Simulation summary

| formula | space group | system | method | remark | result |
|---|---|---|---|---|---|
| AuCu3I4 | P-43m, no. 215 | - | HSE06 | doubtful: it includes the strain energy of another functional's geometry | energy of mixing from CuI and AuI in the F-43m structure 4.132 meV/atom |
| Sc2AsN | P4/mmm | - | PET-OMat-S (machine-learned potential) | without LO-TO splitting | highest zone-center phonon 378 cm-1 |
| Ru2CuAl3 | Cmmm | - | vdW-DF-C09 | - | volume 13.2 Å³/atom |
| AlIn4P5 | I-4m2, no. 119 | - | PET-OMat-S (machine-learned potential) | - | formation energy -0.30 eV/atom |
| BrCl3Cs2I2Sn | Fmm2, no. 42 | biaxial ε∥ = +3%, (100) plane | PBEsol | - | volume 36.3 Å³/atom |
| Ag2AuS4TiTl | P-42m, no. 111 | - | HSE06 | doubtful: it includes the strain energy of another functional's geometry | energy of mixing from Ag3TlTiS4 and Au3TlTiS4 in the P-43m structure -1.131 meV/atom |
| Ag4La | I4/mmm, no. 139 | - | PBEsol | - | volume 21.0 Å³/atom |
| Al4Cr | Im-3m, no. 229 | - | r2SCAN | - | volume 18.2 Å³/atom |
| Al3Pt2Rh | P4/mmm, no. 123 | - | HSE06 | - | density of states within about 0.4 eV of the Fermi level 0.286 states/eV per atom |
| AuRu2Y3 | P4/mmm, no. 123 | - | PBEsol | doubtful | Drude plasma energy (in the basal plane) 3.863 eV; resistivity times mean free path, ρλ (mean over directions) 14.96 10⁻¹⁶ Ω m²; resistivity times mean free path, ρλ (in the basal plane) 20.38 10⁻¹⁶ Ω m² |
| AsLi6Sb | P-6m2, no. 187 | - | PBEsol | - | elastic constant C13 2.09 GPa; elastic constant C33 85.24 GPa; elastic constant C44 18.46 GPa; Poisson's ratio (Hill average) 0.176; longitudinal speed of sound in a polycrystal 4.919 km/s; transverse speed of sound in a polycrystal 3.085 km/s |
| Ba4MgS5 | R-3m, no. 166 | - | HSE06 | - | elastic Debye temperature 235.9 K |
| C3NbSiW | P3m1, no. 156 | - | HSE06 | - | volume 12.3 Å³/atom |
| GaLiPtTi | F-43m, no. 216 | - | HSE06 | - | computed band gap 1.77 eV |
| ClNa2O6Sc | R-3, no. 148 | - | RPA@r2SCAN | - | formation energy -1.11 eV/atom |
| Rh2NiAl | P4/mmm | - | HSE06 | - | elastic constant C13 190.9 GPa; elastic constant C33 302.9 GPa; elastic constant C44 158.7 GPa; Poisson's ratio (Hill average) 0.294; longitudinal speed of sound in a polycrystal 6.278 km/s; transverse speed of sound in a polycrystal 3.393 km/s |